With a mean-field microkinetic model on r2SCAN+rVV10//rev-vdW-DF2 (worse than guessing on published processes), we obtain for thermal ALD of Ir on Ir(111) using Ir(hfac)(CO)₂ followed by (CH₃)₂NNH₂ (doses: 10 Pa for 2 s then 100 Pa for 10 s, with 5 s purges, hfac: hexafluoroacetylacetonate) (remark: this model missed its lab check; the model has no sink for the precursor's carbon, so any that stays limits growth; no growth of Ir, with solid C favoured; that may be false, as this functional puts deposition too far uphill) a net areal density of Ir atoms added per cycle at 100 °C of 0.00 atoms/nm².

With a mean-field microkinetic model on rev-vdW-DF2 (worse than guessing on published processes), we obtain for IrSi growth on Si-terminated IrSi(011) (unit cell with b < a < c) by thermal ALD with IrCl(CO)₃ dosed first and Si₃H₈ second (doses: 10 Pa for 2 s then 100 Pa for 10 s, with 5 s purges) (remark: this model missed its lab check; growth from the precursor alone may be false; the model has no sink for the precursor's carbon, so any that stays limits growth; some by-products' volatility is assumed; no growth of IrSi; that may be false, as this functional puts deposition too far uphill) a net areal density of Ir atoms added per cycle at 100 °C of 0.00 atoms/nm² and a net areal density of Si atoms added per cycle at 100 °C of 0.00 atoms/nm².